Computed values

Q: What does rev-vdW-DF2 give for Ta(CH3C(CH2)(CH3)N)(N(CH3)2)3 adsorbed on Si-terminated TaSi2(10-12)?
A: The shortest bond from adsorbate Ta to surface Si is 2.78 Å, the shortest bond from adsorbate C to surface Si is 1.92 Å, the shortest bond from adsorbate H to surface Ta is 2.24 Å, the shortest bond from adsorbate N to surface Si is 1.88 Å, the longest C-C bond length within the adsorbate is 1.56 Å and the longest Ta-N bond length within the adsorbate is 2.33 Å.